First-principles data

(Mg, La) co-substituted perovskite BaTiO3 (1 Mg on Ti sites and 2 La on Ba sites per 8 formula units), space group Cm, lowest-energy configuration sampled, fully relaxed at zero pressure | r2SCAN+rVV10 (remark: not checked against measurements) | mean bond length of Ba: 2.838 Å | shortest bond of Ba: 2.744 Å | effective coordination number of Ba: 11.9 | largest displacement of Ba from its ideal site: 0.09 Å | mean bond length of La: 2.693 Å | shortest bond of La: 2.501 Å